Calculated properties

According to HSE06 (relaxed in HSE06), hydrogen interstitial defect in amorphous In-Ga-Zn oxide of metal composition In:Ga:Zn = 3:1:2 (168-atom cell, configuration 6) (remark: a learned potential made the glass; the activation energy is too high, to judge by measurements; the highest saddle's energy is only estimated; corrected for the glass's own relaxation) has a long-range migration barrier from the lowest-energy site, charge state +1 of 1.15 eV.

At the rev-vdW-DF2 level, Ta_Al in Al3Ti(110) (Al termination, depth 5.4 Å) shows a vertical position of Ta above the clean surface's outermost atoms of -5.31 Å, a deviation of the tantalum atom from the regular lattice position of 0.05 Å, a Ta–Al nearest-neighbour distance of 2.75 Å, a Ta–Ti nearest-neighbour distance of 2.83 Å, a QTAIM charge of Ta of -0.85 e and a maximum host-atom displacement of 0.09 Å.

At the HSE06 on r2SCAN+rVV10 geometries level, tetragonal (P42/nmc) Hf0.5Zr0.5O2 doped with 9.38 at.% Ti (cation basis) (unstressed, disorder represented by a single Zr15Hf14Ti3O64 quasirandom cell) (remark: the same calculation in r2SCAN+rVV10 missed its lab check) shows a ΔE relative to the polar Pca2_1 phase of 22.9 meV per formula unit.

At the DFT (r2SCAN) level, Sb on Si's site next to interstitial Cl in diamond cubic Si (space group Fd-3m) (charge 0, C1 symmetry, local vibrational mode: the only one) (remark: may depend on the cell's size and k-points) shows an isotope shift of the harmonic wavenumber (³⁷Cl in place of ³⁵Cl at the defect's Cl) of -1.8 cm-1.

According to LAK on r2SCAN geometries, P42/mnm SnO2 containing 8.6×10²⁰ Ta atoms/cm³ in place of 3.12% of the Sn atoms (periodic dopants in charge state q = 0, undoped lattice parameters from r2SCAN, w/o SOC) (remark: not checked against measurements) has an electron Fermi energy (EF − Ec) with the donors replaced by host atoms and their electrons compensated by jellium of 1.076 eV.

At the r2SCAN+rVV10//rev-vdW-DF2 level, the reaction CH3N(C)CH2CH2N(CH2)CH3* → CH3N(C)CH2CH2N(CH)CH3* + H* on Al/Ni-terminated NiAl(110) (remark: the same calculation in rev-vdW-DF2 missed its lab check) shows a forward activation barrier from the adsorbed reactant of 0.71 eV.

According to DFT (r2SCAN), a free-standing 0.6 nm diameter [010] nanowire of NiSi (space group Pnma) (8 atoms per repeat, as Ni4Si4, 300 K, current along the wire, by projection on atomic spheres) has a relative contribution of under-coordinated atoms to the ballistic conductance of 96.0 %.

At the r2SCAN+rVV10 level, Be-doped zincblende GaN (18.8% cation substitution) with charge-compensating vacancies on 6.25% of the N sites (unstressed, disorder represented by a single Ga39Be9N45 quasirandom cell) (remark: not checked against measurements) shows a lattice constant a of 4.429 Å.